Compound, Space group, System, Functional, Spatial walk-off in the optimum phase-matching direction for SHG of 1064 nm light [degrees], Birefringence at 1064 nm, Shortest phase-matching SHG output wavelength [nm]
V2Ta2SrO11, #8, wavelength: 1064, "crystal optics for second-harmonic generation (r2SCAN's bands, shifted to HSE06's gap)", 3.8, 0.122, 366
GaLiSi2N4, #7, wavelength: 1064, "crystal optics for second-harmonic generation (r2SCAN+rVV10's bands, shifted to HSE06's gap)", 0.3, 0.034, 516